DFT results

- Cr-for-Hf substitution at the (010)-plane 180° ferroelectric domain wall in o-phase (Pca2_1) Hf0.5Zr0.5O2, wall: locally Pbca with tetragonal pattern reversed and polar layers in register, cation order: alternating planes along c, charge: -1, defect position: (0, 0, 0) in nonpolar parent cell, wall area per defect: 53 Å², wall motion: O crosses cation plane: r2SCAN on r2SCAN+rVV10 geometries (remark: not checked against measurements) ΔE‡ for motion of the undefected domain wall, same area of wall 0.774 eV
- Al-for-Zr substitution at the (100)-plane 180° ferroelectric domain wall in o-phase (Pca2_1) ZrO2, no sign change of the tetragonal X2⁻ mode, polar layers in register, net charge -1, defect at fractional position (0, 0, 0) of the nonpolar parent, wall area 51 Å² per defect, wall migration by the shift-inside path (O stays in its cation tetrahedron): HSE06 on r2SCAN+rVV10 geometries (remark: not checked against measurements; depends on the cell's width) ΔE‡ for motion of the undefected domain wall, same area of wall 0.210 eV
- Fe in place of Ti paired with a vacancy of O at the 180° domain wall on (100) in tetragonal BaTiO3, with a and b clamped to SrTiO3, charge +1, defect at (0.5, 0.5, 0.5) and (0, 0.5, 0.5) of the non-polar parent's cell, one defect per 65 Å² of wall, wall moving held flat: LDA on r2SCAN+rVV10 geometries (remark: not checked against measurements; may not be converged with the cell's length) ΔE‡ for motion of the undefected domain wall, same area of wall 0.378 eV
- N-for-O substitution at the (010)-plane 180° ferroelectric domain wall in o-phase (Pca2_1) HfO2, with the tetragonal pattern kept and the polar layers in register, at +1% biaxial strain across the polar axis, charge -1, defect at (0.25, 0.75, 0.25) of the non-polar parent's cell, 3-fold O site, one defect per 53 Å² of wall, wall moving with oxygen staying in its cation tetrahedron: LDA on r2SCAN+rVV10 geometries (remark: not checked against measurements; may be far too low, as this method favours a form midway through the step) ΔE‡ for motion of the undefected domain wall, same area of wall 0.255 eV
- Gd-for-Zr substitution at the (100)-plane 180° ferroelectric domain wall in o-phase (Pca2_1) ZrO2, no sign change of the tetragonal X2⁻ mode, polar layers in register, net charge -1, defect at fractional position (0, 0, 0) of the nonpolar parent, wall area 51 Å² per defect, wall migration by the shift-inside path (O stays in its cation tetrahedron): PBEsol on r2SCAN+rVV10 geometries (remark: not checked against measurements; depends on the cell's width) ΔE‡ for motion of the undefected domain wall, same area of wall 0.198 eV
- Sc substituting for Al paired with an N vacancy at the 180° domain wall on (21-30) in wurtzite AlN, IDB* structure, kink-kink separation 2.5 cells, kink-mediated wall motion using the existing kinks, charge q = +1, defect at (0.333, 0.667, 0) + (-0.333, 0.333, 0) in nonpolar-parent fractional coordinates, areal density 1/(123 Å²) on the wall: LDA on r2SCAN+rVV10 geometries (remark: not checked against measurements) ΔE‡ for motion of the undefected domain wall, same area of wall 1.448 eV